Calculated properties

tetragonal Sr2ZnN2 (I4/mmm), under biaxial strain of +2% in the (100) plane, other dimensions fixed by LDA → E_strained − E_unstrained 9.415 meV/atom, average in-plane stress (tensile positive) 4.026 GPa
Ge2STe (Pm), +2% biaxial strain in the (001) plane by PBE → E_strained − E_unstrained 4.614 meV/atom, average in-plane stress (tensile positive) 1.504 GPa
columbite calcium metaniobate, +0.75% (001) biaxial strain by LDA → E_strained − E_unstrained 0.533 meV/atom, average in-plane stress (tensile positive) 1.246 GPa
monoclinic Cs5RbBr6 (P2/m), uniaxial strain ε = -0.8% along [100] by PBE → E_strained − E_unstrained 0.166 meV/atom, stress along the uniaxial loading direction (positive for tension) -0.138 GPa
monoclinic Pb3Zr2TiO9 (Pm), +1.6% (010) biaxial strain by PBE → E_strained − E_unstrained 3.514 meV/atom, average in-plane stress (tensile positive) 2.314 GPa
Hg5SeTe4 (Cm), -0.5% biaxial strain in the (001) plane by Stillinger-Weber (force field) → E_strained − E_unstrained 0.319 meV/atom, average in-plane stress (tensile positive) -0.308 GPa
trigonal Sn4CuAu3 (P-3m1), -1% (0001) biaxial strain by PET-OMat-S (machine-learned potential) → E_strained − E_unstrained 1.528 meV/atom, average in-plane stress (tensile positive) -1.035 GPa
In2O3 (Pbcn), +1% biaxial strain in the (001) plane by MACE-MPA-0 (machine-learned potential) → E_strained − E_unstrained 2.100 meV/atom, average in-plane stress (tensile positive) 2.593 GPa
monoclinic Sn2Ge3Si7 (Cm), uniaxial strain ε = -1.5% along [001] by PET-MAD-S 1.6 (machine-learned potential) → E_strained − E_unstrained 2.255 meV/atom, stress along the uniaxial loading direction (positive for tension) -2.149 GPa
NaCl-type silver chloride, uniaxial strain ε = -1.5% along [110] by GFN1-xTB (tight binding) → E_strained − E_unstrained 0.146 meV/atom, stress along the uniaxial loading direction (positive for tension) -0.145 GPa
N-phase sodium niobate, +1.6% (0001) biaxial strain by PBEsol → E_strained − E_unstrained 4.017 meV/atom, average in-plane stress (tensile positive) 3.568 GPa
R8 germanium, +1.6% (0001) biaxial strain by GFN1-xTB (tight binding) → E_strained − E_unstrained 4.187 meV/atom, average in-plane stress (tensile positive) 1.863 GPa
rhombohedral Cs6OBr4 (R-3c), +1.6% (0001) biaxial strain by PET-OMAD-S (machine-learned potential) → E_strained − E_unstrained 1.344 meV/atom, average in-plane stress (tensile positive) 0.312 GPa
rhombohedral ordered Al0.5In1.5O3 (R3), +0.8% (0001) biaxial strain by PET-OMat-S (machine-learned potential) → E_strained − E_unstrained 1.614 meV/atom, average in-plane stress (tensile positive) 2.702 GPa
cubic K3As (potassium arsenide) (Fm-3m), under biaxial strain of +2% in the (110) plane, other dimensions fixed by PET-OMat-S (machine-learned potential) → E_strained − E_unstrained 2.696 meV/atom, average in-plane stress (tensile positive) 0.596 GPa
monoclinic AlBP2 (Pm), uniaxial ε_[001] = +1%, ε_⊥ = 0 by CHGNet 0.3.0 (machine-learned potential) → E_strained − E_unstrained 0.877 meV/atom, stress along the uniaxial loading direction (positive for tension) 1.701 GPa
RbKCl2 (P4/mmm), +0.5% uniaxial strain along [100] by PBE → E_strained − E_unstrained 0.048 meV/atom, stress along the uniaxial loading direction (positive for tension) 0.088 GPa
orthorhombic ordered AlP0.25As0.5Sb0.25 (Pmm2), uniaxial ε_[001] = +1%, ε_⊥ = 0 by MACE-MPA-0 (machine-learned potential) → E_strained − E_unstrained 0.799 meV/atom, stress along the uniaxial loading direction (positive for tension) 1.063 GPa
Zr2TaCo2Si3 (Cmc21), -0.8% biaxial strain in the (001) plane by PET-OMat-S (machine-learned potential) → E_strained − E_unstrained 2.192 meV/atom, average in-plane stress (tensile positive) -2.880 GPa
hexagonal GST, -3% (0001) biaxial strain by rev-vdW-DF2 → E_strained − E_unstrained 15.09 meV/atom, average in-plane stress (tensile positive) -2.542 GPa
tetragonal ordered CdS0.5Se0.5 (P-4m2), under biaxial strain of +4.5% in the (001) plane, other dimensions fixed by PET-OMat-S (machine-learned potential) → E_strained − E_unstrained 32.93 meV/atom, average in-plane stress (tensile positive) 3.804 GPa
trigonal ordered W0.25Mo0.75SSe (P3m1), -2.4% (0001) biaxial strain by GFN1-xTB (tight binding) (remark: doubtful: it relaxed to a cell whose proportions differ from the given one's by over 8%) → E_strained − E_unstrained 12.74 meV/atom, average in-plane stress (tensile positive) -4.753 GPa
InGaNAs (R3m), -2% biaxial strain in the (11-20) plane by PBEsol (remark: doubtful) → E_strained − E_unstrained 4.671 meV/atom
tetragonal BTO, +1% (001) biaxial strain by PET-OMat-S (machine-learned potential) → E_strained − E_unstrained 1.860 meV/atom, average in-plane stress (tensile positive) 2.223 GPa
Heusler MnNi2Sn (Fm-3m), uniaxial strain ε = +1% along [110] by MACE-MPA-0 (machine-learned potential) → E_strained − E_unstrained 0.423 meV/atom, stress along the uniaxial loading direction (positive for tension) 1.008 GPa
TiSO5 (Pnma), -1.6% biaxial strain in the (001) plane by PET-OMAD-S (machine-learned potential) → E_strained − E_unstrained 4.003 meV/atom, average in-plane stress (tensile positive) -2.972 GPa
monoclinic In3AuSn (Cm), -1.2% (001) biaxial strain by PET-MAD-S 1.6 (machine-learned potential) → E_strained − E_unstrained 1.619 meV/atom, average in-plane stress (tensile positive) -0.833 GPa
ZrMo5N6 (C2/m), +3% biaxial strain in the (010) plane by PET-OMAD-S (machine-learned potential) → E_strained − E_unstrained 34.33 meV/atom, average in-plane stress (tensile positive) 17.86 GPa
monoclinic AuTeI (P21/c), -3% (010) biaxial strain by LDA (remark: doubtful: it includes the strain energy of another functional's geometry) → E_strained − E_unstrained -0.230 meV/atom
monoclinic NaLi2F3 (P2/m), +0.5% (010) biaxial strain by PET-MAD-S 1.6 (machine-learned potential) → E_strained − E_unstrained 0.178 meV/atom, average in-plane stress (tensile positive) 0.609 GPa
tetragonal Li2MnFeO4 (I-4m2), uniaxial ε_[110] = +2%, ε_⊥ = 0 by PET-OMat-S (machine-learned potential) → E_strained − E_unstrained 2.953 meV/atom, stress along the uniaxial loading direction (positive for tension) 4.958 GPa
CdMnTi2O6 (R3), +1.5% biaxial strain in the (0001) plane by MACE-MPA-0 (machine-learned potential) → E_strained − E_unstrained 5.491 meV/atom, average in-plane stress (tensile positive) 4.954 GPa